Calculated properties

compound & symmetry & theory & surface energy σ [J/m2] \\
\hline
Mn6VNb(113) surface & P4/mmm & DFT (r2SCAN) & 1.9 \\
full-Heusler GaFeCo2(110) surface & - & DFT (r2SCAN) & 2.2 \\